Computed values

compound, symmetry, system, functional, result
trigonal Zn2PCl, P3m1, (0001) in-plane biaxial strain of +1%, PBE+D3(BJ), strain perpendicular to the (0001) plane -0.561 %
orthorhombic InGaAlN3, Imm2, (001) in-plane biaxial strain of +3.6%, GGA-PBEsol, cell volume per atom 13 Å3/atom